| Formula | Symmetry | System | Functional | Energy difference ΔE with respect to the unstrained lattice [meV per atom] | Direction-averaged in-plane stress σip (positive for tension) [GPa] |
|---|---|---|---|---|---|
| Ta | Im-3m | +1% biaxial strain in the (001) plane, other dimensions held | CHGNet 0.3.0 (machine-learned potential) | 4.725 | 3.893 |
| zinc-blende CdTe | F-43m | +2% biaxial strain in the (001) plane | LDA | 3.510 | 0.852 |